Calculations on the band of the C-C stretch of CH3 bonded to C (mixed with the N-C stretch of CH3 bonded to N; the higher in wavenumber of 2 such; 3 modes per cell) at the reacting site after the step O-H* + Hf(NEtMe)4 → O-Hf(NEtMe)3* + HNEtMe on α-cristobalite SiO2(101) with 4.9 single silanols per nm² (1.6 nm² cell) with r2SCAN+rVV10 (remark: the product may have lower forms) yield a mean internuclear distance r of the bonds taking part in the stretch of 1.521 Å, a Cartesian IFC between the bonded atoms in the bond direction of 18.3 eV/Å² and a contribution of the assigned motion to the band of 30 %.